Calculated properties

We ran rev-vdW-DF2 on Rh(100) with adsorbed CH3Cl (remark: this method missed its lab check) and found that its Ead (negative = bound) is -0.65 eV and its ΔE_form with CH4, HCl and H2 gases as the energy reference is 0.20 eV.
When the reaction O-H* + O-Ga(NMe2)2* → (O)2Ga(NMe2)* + HNMe2 (later ligand exchange; following O-H* + Ga(NMe2)3 → O-Ga(NMe2)2* + HNMe2; the grafted Ga is bonded to one O and one OH of the surface) on amorphous SiO2 with 4.1 OH per nm² (1.45 nm² cell) is calculated with RPBE//r²SCAN+rVV10 (remark: r2SCAN+rVV10 missed its lab check on barriers; one patch of a glass that a learned potential made; the path ends above the lowest product, and the step's own rise may be far lower; the starting surface has a lower form), the overall barrier height including desorption, max(Ej − Ei) over all states i and later states j is 1.56 eV.
We ran DFT (r2SCAN) on zinc on the gallium site adjacent to beryllium on the gallium site (ZnGa–BeGa) in wurtzite gallium nitride [P6_3mc] (in its lowest form at each charge) (remark: the pair may not be bound; not checked against measurements) and found that its charge-state transition level (-1/-2) referenced to the VBM is 0.73 eV, its linear pressure coefficient of ε(-1/-2) − E_VBM is 5 meV/GPa and its rate of change with pressure of EC − ET for the (-1/-2) level is 31 meV/GPa.
We ran PBEsol on r²SCAN geometries on platinum interstitial migration in cubic trimolybdenum silicide (Mo3Si) [Pm-3n] (remark: not checked against measurements; a lower, disordered structure isn't counted) and found that its Em (3D) is 1.45 eV and its solution energy at the highest saddle point, relative to bulk Pt is 7.20 eV.
We ran DFT (r2SCAN) on an O atom (bonded to 4 Zn; to 3 Zn without the defect; 3.91 Å from the defect) at an O vacancy with one H 2.9 Å away (charge -1; as H on metal; the missing O was bonded to 4 Zn; the metals nearest to the vacant site are Zn at 1.1 Å, Zn at 1.6 Å, Zn at 2.2 Å, Zn at 3.2 Å and Zn at 3.3 Å) in amorphous In-Ga-Zn-O (In:Ga:Zn = 1:1:4) (remark: not checked against measurements; a learned potential made the glass; metals trap two of the electrons, and in HSE06 such forms are almost never as stable as charge +1; includes a lasting rearrangement of the glass; without the cell's charged background, about 0.2 eV higher per unit of positive charge; with the core hole its sign may differ) and found that its initial-state O 1s core-level shift (CLS) from the mean O binding energy in the defect-free film is -0.20 eV and its O 1s BE shift (initial state only, same atom, defective minus pristine) is 0.46 eV.
We ran r²SCAN+rVV10 on adatom–rest-atom Si(111)(2×2) dosed from the pristine state to 7.8 adsorbed HF per nm² (1.53 nm² cell) (remark: a rebuilt layer, which a real surface needn't reach; from a provisional projection) and found that its mean ICOHP for H-Si pairs where the added H binds to 1 Si is -6.12 eV and its ICOBI bond index of the H–Si bonds, averaged over added H with Si coordination number 1 is 0.93.
When Al(CH3)2I on Al-terminated ZrAl3(110) with the ZrAl₃-type (D0₂₃) structure is calculated with optB88-vdW//rev-vdW-DF2 (remark: the same calculation in rev-vdW-DF2 missed its lab check; some starts fell apart, so it may be short-lived), the Ead (negative = bound) is -1.44 eV and the E_form using solid Al and CH4, HI and H2 gases as references is -1.37 eV.
We ran r²SCAN on HSE06 geometries on hydrogen at an interstitial site adjacent to lithium on the aluminum site (H_{i}–Li_{Al}) in wurtzite aluminum nitride (charge 0, spin 1/2, about Cs symmetry, nucleus: Al with 4 N at 1.88 to 1.90 Å, 4.63 Å from the atom with the most spin, mean of 2 alike) and found that its e²qQ/h of ²⁷Al is -1.99 MHz and its Voronoi spin population of the atom is 0.004 electrons.
When an N atom (bonded to C and W, and to Mg of the surface) of intact adsorbed W(NtBu)2(NMe2)2 on bare MgO (100) substrate (coverage 0.57 per nm²) is calculated with HSE06 ΔSCF on r²SCAN+rVV10 geometries (remark: not checked against measurements), the core-level N 1s binding-energy shift (relative to N bonded to C and W in gaseous W(NtBu)2(NMe2)2) is -0.12 eV.
We ran LAK ΔSCF on r²SCAN geometries on an O atom (neighbours Zn at 2.00 Å (which has 4 O), Zn at 2.06 Å (5 O), Zn at 2.06 Å (4 O), In at 2.14 Å (5 O); 3.92 Å from the defect) at an O vacancy holding one H (charge +1; as H on metal; the missing O was bonded to 1 In and 2 Zn; nearest metals Zn at 1.9 Å, Zn at 2.0 Å, In at 2.3 Å, Zn at 2.8 Å and Zn at 3.1 Å) in amorphous In-Ga-Zn-O (In:Ga:Zn = 5:1:6) (remark: not checked against measurements; a learned potential made the glass; includes a lasting rearrangement of the glass; without the cell's charged background, about 0.2 eV higher per unit of positive charge) and found that its O 1s binding energy relative to the average for oxygen in the defect-free film is -0.54 eV.
We ran PBEsol on r²SCAN+rVV10 geometries on a free-standing (001) slab of polar orthorhombic (Pca21) ZrO2 with 6 cation layers (polar axis c, 1×2 cell, with 2 × (OH⁻ added on the positive face and H⁺ added on the negative face), doped with 2 Dy for Zr and 1 O vacancy per 53 Å² cell, dopants in the outermost cation layer at the polarization's negative face) (remark: not checked against measurements) and found that its ΔE_sol per Dy, C-type Dy2O3 → m-ZrO2 is -0.368 eV per Dy.
We ran DFT (PBEsol) on the band of the In-O stretch of O bonded to two Ga and In (mixed with the Ga-O stretch of O bonded to two Ga and In; skeletal bend at Ga bonded to five O; one mode per cell) at the reacting site before the step O-GaMe2* + H2O → O-GaMe(OH)* + CH4 (earlier: GaMe3 binds at O-H and loses Me as CH4) on OH-terminated amorphous InGaZnO4 (6.9 OH nm⁻²) (1.2 nm² cell) (remark: not checked against measurements; one small patch, and a learned potential made the glass; noisy force constants) and found that its integrated IR absorption intensity per cell, polarised along the surface normal is 110 km/mol.
When Ru(cyclo[CCHCHCHCH])Cp adsorbed on Al/Ru-terminated RuAl(110) is calculated with rev-vdW-DF2 (remark: an adsorbate's ring lies on the surface, and has nearly left its metal), the q_ads (Bader) is -0.83 e, the ΔΦ (after minus before adsorption) at one adsorbate per 1.77 nm² is -0.60 eV and the highest unscaled harmonic adsorbate frequency ω_max is 3157 cm⁻¹.
We ran ωB97M-V//ωB97X-D3(BJ) on the gas-phase dissociation LaCl3(NMe3)⁺ (in loosely held pieces) → LaCl3⁺ + NMe3 (remark: not checked against measurements) and found that its dissociation energy at 0 K is 3.07 eV.
We ran DD-PBE0 on HSE06 geometries on rhenium on the silicon site (ReSi) in zinc-blende SiGe (an ordered alloy, charge 0, spin 1/2, about D2d symmetry, nucleus: Re with 4 Ge at 2.42 to 2.43 Å, part of the defect and with the most spin) (remark: transition-metal guests' couplings missed their lab check; the orbital term is left out, and may be large) and found that its anisotropic ¹⁸⁷Re hyperfine constant b (A∥ = a + 2b) is -156 MHz.
We ran r²SCAN with a full core hole on an O atom (of a hydroxyl; neighbours Zn at 2.01 Å (which has 4 O), Ga at 2.19 Å (5 O), In at 2.21 Å (6 O); H at 0.980 Å; 0.98 Å from the defect) at interstitial H (charge +1; as a hydroxyl; nearest metals Zn at 2.3 Å, In at 2.3 Å, Zn at 2.4 Å, Ga at 2.7 Å and Zn at 3.0 Å) in amorphous In-Ga-Zn-O (In:Ga:Zn = 2:1:3) (1 eV broadening, energy scale calibrated to ZnO's measured peak) (remark: such values missed their lab check; a learned potential made the glass) and found that its O K-edge onset energy (σ = 0.25 Mb) is 533.31 eV, its spectral centroid Ec of the oxygen K-edge absorption in the range 528 to 548 eV is 539.58 eV, its O K-edge NEXAFS peak position (1st of 3) is 536.2 eV, its energy of the 2nd of 3 peaks in the O K-edge XANES is 540.2 eV and its O K-edge absorption peak energy (3rd of 3 peaks) is 545.0 eV.